Simulation summary

Neutral antisite Ga on the P sublattice (GaP) in In2GaPSb2 (No. 156) (24-site supercell) was studied in mBEEF (remark: doubtful: the moment doesn't fit the electron count, so bands are partly filled on this k-mesh), where its net μ_spin per cell equals 0.552 μB and its maximum local spin moment equals 0.054 μB.
A neutral W vacancy defect (VW) (next to 4 S and 2 Se) in TaW3S7Se (No. 6) (24-atom supercell, referenced to the pure elements) was studied in PET-MAD-S 1.6 (machine-learned potential) (remark: doubtful: it includes the strain energy of another functional's geometry), where its defect formation energy equals 4.98 eV.
alpha-manganese sulfate was studied in mBJ, where its average electron effective mass equals 1.86 m_e.
Within r2SCAN+SOC, Pt2NiZn (I4/mmm) is found to have a density of electronic states g(E) within roughly 0.2 eV on either side of the Fermi level of 0.702 states/eV per atom, a maximum local spin moment of 0.988 μB and a largest single-atom μ_orb (magnitude) of 0.074 μB.
Within DFT-r2SCAN, V6NiP (No. 143) is found to have a volume of 12.3 Å3/atom.
Within PET-OMat-S (machine-learned potential), the (001) surface of orthorhombic neptunium (5.9 Å thin film) is found to have a γ_surf of 1.99 J/m^2.
Within vdW-DF3-opt2, CsRb3Ba4As2Sb2 (No. 107) (remark: doubtful: it includes the strain energy of another functional's geometry) is found to have an enthalpy of formation of -0.76 eV per atom.
Within DFT-HSE06, the (11-20) surface of HfCu2 (No. 191) (10.6 Å thin film) is found to have a density of electronic states g(E) within roughly 0.2 eV on either side of the Fermi level of 0.540 states/eV per atom.
Within DFT-PBEsol, a neutral Ga-on-In antisite in Ti2Pd2InGa (P-6m2) (36-atom cell, from the pure elements) is found to have a defect formation energy of -0.77 eV.
Within DFT-PBEsol, a neutral Mo vacancy defect (VMo) (site 3 of 3) in Nb6Mo5Mn (No. 71) (24-site supercell) is found to have a density of electronic states g(E) within roughly 0.4 eV on either side of the Fermi level of 0.777 states/eV per atom.
A neutral Pt vacancy defect (VPt) (next to 4 Ir and 8 Pt) in Ir4Pt5 (No. 139) (27-site supercell) was studied in DFT-r2SCAN, where its density of electronic states g(E) within roughly 0.4 eV on either side of the Fermi level equals 1.258 states/eV per atom.
A neutral Y vacancy defect (VY) (next to 1 Bi and 5 Te) in Y4BiTe3 (No. 139) (40-atom supercell, referenced to the pure elements) was studied in DFT-r2SCAN, where its defect formation energy equals 0.38 eV.
The (110) surface of FePd2Au (P4/mmm) (3.9 Å film) was studied in PBEsol+SOC, where its magnetic moment equals 0.99 μ_B/atom.
Within r2SCAN+rVV10, Pd substituting for Ag (8-fold site) in SrAg4Zn (P-6m2) (1 in 24) is found to have a density of electronic states g(E) within roughly 0.4 eV on either side of the Fermi level of 0.388 states/eV per atom.
Within DFT-HSE06, the (001) surface of MgHgO2 (C2/c) (8.0 Å film) is found to have a γ_surf of 0.26 J/m^2.
Within DFT-PBEsol, a slab cut parallel to the (10-11) plane of Ir3Sn4 (thickness ~7 Å, Si replacing the outermost Sn atoms) (remark: doubtful) is found to have a density of electronic states g(E) within roughly 0.2 eV on either side of the Fermi level of 0.426 states/eV per atom.